DFT results

An O atom (bonded to 2 In and 1 Ga at 1.82 to 2.09 Å) in a-In–Ga–Zn–O with cation ratio In:Ga:Zn = 1:2:1 (defect-free, quenched sample 8) was studied in HSE06 on r2SCAN geometries (remark: such values missed their lab check; a learned potential made the glass), where its electric quadrupole coupling constant C_Q of the O-17 nucleus equals 5.41 MHz. S_O–La_Hf in monoclinic HfO2 [P2_1/c] (charge 0, spin 1/2, on the O site with 3 Hf at a mean 2.08 Å, about C1 symmetry, nucleus: Hf with 6 O at 2.04 to 2.24 Å and 1 S at 2.45 Å, 2.45 Å from the atom with the most spin) was studied in DD-PBE0 on HSE06 geometries (remark: this charge is never the stable one), where its N↑ − N↓ in the atom's Voronoi cell equals 0.011 electrons. Within r2SCAN-D4//ωB97X-D3(BJ), the gas-phase conversion of W(CH3O)Cl5 to W(CH3O)2Cl4 via protonolysis by CH3OH with release of HCl (remark: the same calculation in ωB97M-V missed its lab check on transition metals' reaction enthalpies) is found to have an enthalpy of reaction at 298 K of -60.4 kJ mol⁻¹. Within harmonic transition-state theory on RPBE//rev-vdW-DF2, the reaction Ni(CH2CHCH2)(Cp)* → Ni(Cp)* + CH2CHCH2* on Al/Ni-terminated NiAl(110) precovered with 2.1 CH3CH(CH2)CH3 per nm² (0.94 nm² cell) (remark: the path may rise further; only an estimate, as no saddle converged; may be too fast, as any rise to the separated fragments isn't counted) is found to have a log10 of the probability of reaction per impinging gas molecule at 300 °C, provided the layer does not block it of -21.8. A surface W atom (bonded to 10 W, and to Al of the adsorbate; level with the adsorbate-free surface's top heavy atom; W-W 2.69 to 3.17 Å, W-adsorbate Al 3.14 Å) beside the adsorbed product of the step AlCl3 → AlCl2* + Cl* on bare W(110) (coverage 0.88 per nm²) was studied in RPBE ΔSCF on r2SCAN+rVV10 geometries (remark: its lab check passed, but had no case like this; the product may have lower forms), where its W 4f7/2 binding energy (referenced to the Fermi level, calibrated to one measured line) equals 31.22 eV and its W 4f7/2 core-level shift with respect to the substrate line equals -0.17 eV. Within HISS, H_i–S_As in GaAs (net spin 0 μB at charge +2 and 1 μB at charge +1, in a metastable form at charge +1) (remark: one charge is never the lowest (negative U); the pair isn't bound at some charges; such values missed their lab check) is found to have an emission linewidth at 0 K for electron capture by the +2 charge state of 0.17 eV and a PL band width W(0 K) for hole capture by the +1 state of 0.24 eV. Within LAK on r2SCAN geometries, a Ga atom (bonded to 4 O; 2.91 Å from the defect) at an O vacancy (charge +2; the missing O was bonded to 3 Ga; nearest metals Ga at 1.8 Å, Ga at 2.4 Å, Ga at 2.6 Å, Ga at 2.9 Å and Ga at 3.3 Å) in amorphous GaZnO_x (Ga/Zn = 5/1) (remark: such values missed their lab check; a learned potential made the glass; includes a lasting rearrangement of the glass) is found to have a ⁷¹Ga quadrupolar coupling constant C_Q of 25.6 MHz. Sb diffusion by exchange with a vacancy in MoSi2 [I4/mmm] (on Si's site, paired with a vacancy of Si) was studied in r2SCAN, where its Q_Bader(Sb), lowest-energy state equals -0.09 e, its magnetic moment of the antimony atom in the minimum-energy configuration equals 0 μ_B, its relaxation volume in the lowest-energy state equals 6.1 Å³, its shortest Sb–Mo interatomic distance in the most stable configuration equals 2.64 angstrom and its shortest Sb–Si interatomic distance in the most stable configuration equals 2.78 angstrom. An O atom (bonded to 1 In and 2 Zn; 3.70 Å from the defect) at an O vacancy holding one H (charge -1; as H on metal; the missing O was bonded to 2 In, 1 Ga and 1 Zn; nearest metals In at 1.8 Å, Zn at 1.9 Å, Ga at 2.3 Å, In at 2.6 Å and Zn at 3.0 Å) in amorphous-phase InGaZnO4 was studied in r2SCAN (remark: not checked against measurements; a learned potential made the glass; it may ionize in a larger cell; metals trap two of the electrons, and in HSE06 such forms are almost never as stable as charge +1; without the cell's charged background, about 0.2 eV higher per unit of positive charge; with the core hole its sign may differ), where its initial-state O 1s binding energy relative to the average for oxygen in the defect-free film equals -0.61 eV and its initial-state ΔBE(O 1s) vs. the same atom without the defect equals 0.05 eV. Within PBEsol (partly with r2SCAN force constants) + T-matrix and Boltzmann transport, the Si_Al defect in AlSb (charge -1, Si relaxed off the site, like an interstitial beside a vacancy, no free-carrier scattering) (remark: the same calculation in r2SCAN missed its lab check on dopants that give free carriers; the defect's scattering is probably a little low; from a small supercell, whose images affect the defect strongly) is found to have a number density of defects degrading the 300 K lattice thermal conductivity by 10% of 2e+18 per cm³ and a number density of defects degrading the 300 K lattice thermal conductivity by 50% of 3.4e+19 per cm³. Within TASK on r2SCAN geometries, Se-doped AlAs (F-43m, 6.25% of As sites substituted, 1.4×10²¹ cm⁻³) (periodic array of neutral dopants, at the undoped r2SCAN lattice, no spin-orbit coupling) (remark: not checked against measurements) is found to have a folding-corrected band slope dE/dk at the Fermi surface relative to the undoped band's of 1.03, a spectral weight of the band crossing E_F after unfolding of 96 %, a selenium admixture in the band at the Fermi energy of 4.4 % and a contribution of the replaced host atom to the band at the Fermi surface before doping of 2.4 %. the transition state of the gas-phase abstraction Co(acac)2 + CH3 → Co(CH3C(O)CHC(CH2)O)(acac) + CH4 (quintet path; acac: acetylacetonate) was studied in ωB97X-D3(BJ), where its absolute value of the imaginary frequency equals 1641 1/cm, its Hirshfeld charge of the first reactant fragment equals -0.02 e and its integrated spin density on the atoms of reactant 1 equals 3.45. Within DD-PBE0 on HSE06 geometries, the Ag_Ti defect in rutile TiO2 [P4_2/mnm] (charge -2, spin 1/2, about C2h symmetry) is found to have a total spin population on the Ag atoms of 0.49 electrons, a total spin population on the O atoms of 0.45 electrons and a total spin population on the Ti atoms of 0.06 electrons. Within optB86b-vdW on r2SCAN geometries, Os diffusion by exchange with a vacancy in Nb4N3 [I4/mmm] (on Nb's site, paired with a vacancy of Nb, rich limits set by the pure elements or spontaneous vacancies, ignoring other compounds) (remark: the same calculation in r2SCAN missed its lab check; diffusion in real samples may be far faster) is found to have an E_a for diffusion, equilibrium c_v, Nb-rich of 5.02 eV and an E_a for diffusion, equilibrium c_v, N-rich of 3.01 eV. initially bare In0.5Ga0.5As(110), after adsorbing 8.2 Cl per nm² (1.46 nm² cell) was studied in r2SCAN+rVV10 (remark: a rebuilt layer, which a real surface needn't reach; the alloy is an ordered stand-in), where its average Bader charge, before surface modification, on surface In atoms that receive 1 added Cl equals 0.79 e, its post-modification mean Bader charge of surface In bound to 1 added Cl equals 0.97 e, its d_bb(In–As), mean over intact back bonds, before modification, surface In bonded to 1 added Cl equals 2.637 angstrom and its mean d(In–As) of intact back bonds, post-modification, surface In with 1 added Cl equals 2.610 angstrom. Within rev-vdW-DF2, gaseous Fe(C8H10O4)(CO)3 (C8H10O4 has SMILES C=C(C(=C)C(=O)OC)C(=O)OC) (from the crystal with space group P21/c, 4 formula units per primitive cell) is found to have a magnitude of the molecular dipole of 4.03 D, a smallest harmonic vibrational wavenumber ν̃_min of 31 1/cm and a mean distance between bonded iron and carbon atoms of 1.947 angstrom. inward diffusion of F at the Si-terminated C49-TiSi2(021) surface (axes a < c < b, 1.2 F atoms/nm², from its most stable site on the surface to that up to 2.37 Å deep) was studied in rev-vdW-DF2 (remark: not checked against measurements; the real surface would probably be partly covered by its own adatoms), where its overall activation energy (no ZPE) equals 3.21 eV, its zero-point vibrational energy (ZPVE) correction to the barrier height equals -0.01 eV and its preexponential factor A at 300 °C equals 3.4e+12 s⁻¹. S on O's site in wurtzite ZnO [P63mc] (charge +1, spin 1/2, about C1 symmetry) was studied in r2SCAN on HSE06 geometries (remark: this charge is never the stable one; not fully relaxed; probably depends on the cell's size; sensitive to the k-mesh), where its total spin population on the O atoms equals 0.70 electrons, its total spin population on the S atoms equals 0.10 electrons and its total spin population on the Zn atoms equals 0.19 electrons. An In atom (bonded to 6 O; 3.88 Å from the defect) at interstitial H (charge -1; as H on metal; nearest metals Ga at 1.6 Å, In at 2.3 Å, Zn at 2.7 Å, In at 2.8 Å and In at 3.3 Å) in a-In–Ga–Zn–O with cation ratio In:Ga:Zn = 3:2:1 was studied in r2SCAN (remark: such values missed their lab check, which had only other elements; a learned potential made the glass; usually not the lowest form at this charge), where its ¹¹⁵In quadrupole coupling C_Q (eQV_zz/h) equals -294 MHz and its EFG asymmetry parameter η equals 0.48. subsurface interstitial F under the Al/Ru-terminated RuAl(110) surface (the most weakly bound atom of an adsorbed layer of 5.3 F atoms/nm² (4 per cell), with the others left on the surface, most stable site 2.15 to 4.3 Å deep) was studied in RPBE on rescaled rev-vdW-DF2 geometries (remark: the same calculation in rev-vdW-DF2 missed its lab check on pure metals; metastable, as a structure with a displaced host atom lies over 1 eV lower), where its E_rel with respect to F_ads equals 3.89 eV. Within r2SCAN+rVV10 with HSE06 band edges, Bi on Ge's site in Ge4Se3S [P-1] (an ordered alloy, on the 2i site with 1 S + 2 Se neighbours at a mean 2.53 Å) (remark: spin-orbit coupling matters here, and is left out; this method missed its lab check) is found to have a (-1/+1) charge transition level above the VBM of 1.15 eV and a (-1/+1) charge transition level below the CBM of 0.31 eV. a substitutional chlorine impurity (Cl_O) in amorphous In-Ga-Zn-O of composition In:Ga:Zn = 2:1:1 (at an O site originally bonded to In at 2.02 Å, In at 2.06 Å, In at 2.12 Å) was studied in HISS (remark: a learned potential made the glass; not checked against measurements; one site in one model; one of its charges may have a lower form; the ion has left its site, so it's more like an interstitial near a neutral vacancy), where its (-1/+1) charge transition level below the CBM equals -0.24 eV. Zn impurity in Ni2Al3 [P-3m1] (rich limits set by the pure elements or spontaneous vacancies, ignoring other compounds) was studied in r2SCAN (remark: this method missed its lab check; this route is in doubt), where its Ni-rich equilibrium activation enthalpy of diffusion via V_Ni, with its most stable site as the zero of energy equals 6.52 eV, its equilibrium activation energy Q for diffusion via Al vacancies in the Ni-rich limit, measured from its lowest-energy site equals 2.95 eV, its equilibrium activation energy Q for diffusion via Ni vacancies in the Al-rich limit, measured from its lowest-energy site equals 3.35 eV and its Al-rich equilibrium activation enthalpy of diffusion via V_Al, with its most stable site as the zero of energy equals 5.10 eV. a vertical heterostructure of one PtSe2 monolayer on one polar α-In2Se3-type Al2Se3 monolayer (1×1 on 1×1 cells, the polar layer strained to fit, the polar layer's dipole away from PtSe2, which lies on its sixfold side) was studied in rev-vdW-DF2 with spin-orbit coupling (remark: not checked against measurements), where its VBM relative to the vacuum level above (at 0.28 of the way from Γ to K) equals -5.686 eV, its wavefunction weight on layer 1 from the bottom at the valence band edge E_v equals 11 %, its wavefunction weight on layer 2 from the bottom at the valence band edge E_v equals 89 %, its conduction band edge at M with respect to the vacuum level above the slab equals -5.109 eV, its layer 1 contribution to the CBM (layers counted from the bottom) equals 96 % and its layer 2 contribution to the CBM (layers counted from the bottom) equals 4 %. Within rev-vdW-DF2, the reaction Ru(PhEt)(chd)* + O* → Ru(PhEt)* + cyclo[CH(O)CH2CH2CHCHCH]* on Ru(0001) precovered with 5.0 O per nm² (1.59 nm² cell, PhEt: ethylbenzene, chd: 1,3-cyclohexadiene) (remark: this method missed its lab check on clean surfaces' barriers; the barrier may be too high, as the path starts above the reactants' lowest state; the path may rise further; only an estimate, as no saddle converged) is found to have an activation energy E_a (reference: reactants adsorbed separately) of 2.79 eV. An ordered monolayer of the phosphonic acid C12H24F3O3P (R-PO(OH)2 → RPO3H* + ½ H2, R = 12,12,12-trifluorododecyl) on bare Co(0001) was studied in r2SCAN+rVV10 on rev-vdW-DF2 geometries (remark: not checked against measurements; a small difference, which magnifies errors), where its energy change per molecule added on taking the packing density from 3.17 to 3.81 per nm² (negative if energy is released) equals -3.1 eV and its energy change per molecule added on taking the packing density from 3.81 to 4.76 per nm² (negative if energy is released) equals -2.6 eV. Within rev-vdW-DF2, SiH3SiH2 adsorbed on Si-terminated CoSi2(111) precovered with 3.4 acac per nm² (1.49 nm² cell, acac: acetylacetonate) (remark: the surface itself rearranges; the layer has a lower arrangement that the search missed) is found to have a net Bader charge of the adsorbate of -0.26 e, a work-function difference between the surface with and without the adsorbate of -0.10 eV and an upper end of the adsorbate's harmonic vibrational spectrum of 2205 1/cm. Within HSE06 ΔSCF, an O atom (bonded to 3 Al at 1.78 to 1.85 Å; 3.2 Å from the defect's centre; 2.7 Å into the amorphous Al2O3 from the interface at the Si face (0001) of 4H-SiC) at an O vacancy (charge +2; 2.9 Å into the amorphous Al2O3 from the interface at the Si face (0001) of 4H-SiC) in a stack of heterostructure of Al2O3 on 4H-SiC with (0001) substrate orientation (remark: atoms' shifts narrowly missed their lab check; one small model of the interface; includes a wider rearrangement of the stack; atoms move off their sites) is found to have an O 1s core-level shift relative to the same atom in the defect-free structure of 0.85 eV. Within transition-state theory with Eckart tunneling on ωB97M-V//ωB97X-D3(BJ), the gas-phase abstraction Rh(MeCp)(chd) + CH3 → Rh(cyclo[C(CH2)CHCHCHCH])(chd) + CH4 (chd: 1,3-cyclohexadiene) (remark: not checked against measurements) is found to have a base-10 logarithm of the high-pressure-limit probability of reaction per collision at 100 °C of -9.8, a base-10 logarithm of the high-pressure-limit probability of reaction per collision at 200 °C of -8.8, a base-10 logarithm of the high-pressure-limit probability of reaction per collision at 300 °C of -8.0 and a base-10 logarithm of the high-pressure-limit probability of reaction per collision at 400 °C of -7.5. Within HSE06 ΔSCF on r2SCAN geometries, Ca_Al–C_Al in alpha-Al2O3 (charge 0, atom: C with 3 O at 1.25 to 1.33 Å and 1 Ca at 2.99 Å, part of the defect) (remark: such values missed their lab check) is found to have a C 1s binding energy minus that of carbon substituting for aluminum in charge state +1 of -0.51 eV. Within PBEsol on HSE06 geometries, F_i–Al_Ga in GaN (charge 0, spin 1/2, about Cs symmetry, nucleus: Ga with 4 N at 1.96 to 1.97 Å, 2.56 Å from the atom with the most spin) (remark: this charge is never the stable one; the isotropic part lacks core polarization) is found to have an A_iso(⁶⁹Ga) of -31.2 MHz and a ⁶⁹Ga anisotropic hyperfine parameter b (A∥ = a + 2b) of 1.72 MHz. An O atom (bonded to 1 In and 2 Ga at 1.84 to 2.15 Å) in a-In–Ga–Zn–O with cation ratio In:Ga:Zn = 1:4:1 (defect-free, quenched sample 8) was studied in HSE06 on r2SCAN geometries (remark: such values missed their lab check; a learned potential made the glass), where its electric quadrupole coupling constant C_Q of the O-17 nucleus equals 6.55 MHz.